Computed values

Calculations on the gas-phase dissociative electron attachment e⁻ + Ga(C5Me5)Me2 → Ga(C5Me5)Me⁻ (rearranged) + CH3 with r2SCAN-D4//ωB97X-D3(BJ) (remark: not checked against measurements) yield a thermochemical onset at 0 K of 1.46 eV. Calculations on electron-impact ion-pair formation from gas-phase SiHCl₂I giving SiHCl₂⁺ and I⁻ with r2SCAN-D4//ωB97X-D3(BJ) (remark: not checked against measurements) yield a thermochemical onset at 0 K of 7.96 eV.